When a bilayer of GaSe-type GaInSe2 (Se-Ga-In-Se from the bottom) sliding from AbbA BaaB to AbbA CbbC stacking (atomic planes listed from the bottom, A/B/C for anions and a/b/c for cations) is calculated with LDA (remark: not checked against measurements), the peak interlayer shear stress (out of AbbA CbbC stacking) is 346 MPa.
When a 3-layer stack of MoSe2 in AbA BcB AbA stacking (sites lettered from the bottom, anions in capitals) is calculated with optB86b-vdW (remark: not checked against measurements; sensitive to the choice of valence shells), the per-interface interlayer cohesive energy is 24.95 meV Å⁻².
When Cr diffusion by exchange with a vacancy in nickel monoaluminide (Pm-3m) (substitutional on the Ni site, paired with V_Ni) is calculated with PBEsol on r2SCAN geometries, the Cr magnetic moment in the lowest-energy configuration is 2.22 μB.
When a freestanding ZrO2 membrane with (001) faces and 6 cation layers, derived from the polar oIII polymorph (Pca2_1) (polar axis c, with 2 × (O added as a peroxide) on each face per 27 Å² cell, faces named by its polarization as cut) is calculated with HSE06 on r2SCAN+rVV10 geometries (remark: not checked against measurements; the film left that phase as it relaxed, and what it became depends on the search; rough, as the bare film leaves this phase), the adsorption energy per O atom as peroxide, relative to the bare film and O2 (negative if favorable) is 0.416 eV.
We ran r2SCAN+rVV10 on the reaction Zr-O + NH3 → Zr-NH2 + H-O of one molecule with one Zr-O bond in ZrSiO4 glass (representative Zr–O bond of 2.24 Å, attacked Zr 6-coordinated by O, leaving O bonded to 1 Si and 2 Zr at 106° and 129° to the bond, product state) (remark: a learned potential made the glass; other bonds change too; the attacked bond doesn't fully break) and found that its QTAIM charge of the attacked Zr center is 2.65 e, its leaving O Bader charge is -1.50 e, its Bader effective charge of the N atom originating from the molecule is -1.50 e and its Bader charge of the transferred hydrogen is 0.68 e.
When the band of the O-H stretch of weakly hydrogen-bonded OH bonded to Si (one mode per cell) at the reacting site after the step O-H* + O-MoOCl3* → (O)2MoOCl2* + HCl (earlier: MoOCl4 binds at O-H and loses Cl as HCl) on amorphous SiO2 with 4.1 OH per nm² (1.5 nm² cell) is calculated with GGA-PBEsol (remark: not checked against measurements; one small patch, and a learned potential made the glass; another conformer than in r2SCAN+rVV10; the product may have lower forms), the out-of-plane IR intensity per cell is 27 km/mol.
We ran HSE06 on r2SCAN geometries on an In atom (bonded to 5 O and 1 H; to 6 O without the defect; 2.28 Å from the defect) at an O vacancy holding two H (charge 0; as two H on metals; the missing O was bonded to 4 In; nearest metals In at 1.7 Å, In at 2.4 Å, In at 2.4 Å, In at 2.8 Å and Zn at 3.7 Å) in amorphous In-Zn oxide (In:Zn = 2:1) (remark: such values missed their lab check, which had only other elements; a learned potential made the glass; includes a lasting rearrangement of the glass) and found that its QCC C_Q for In-115 is 273 MHz.
We ran RPBE ΔSCF on r2SCAN+rVV10 geometries on a Cl atom (bonded to Nb, and to Ru of the surface; one of 2 alike) of intact adsorbed NbCl5 on O-precovered Ru(0001) (0.25 ML, hcp sites, 2×2) (adsorbed at an areal density of 0.99/nm²) (remark: its lab check passed, but had no case like this) and found that its BE(Cl 2p3/2) relative to the Fermi edge with single-line experimental calibration is 198.56 eV.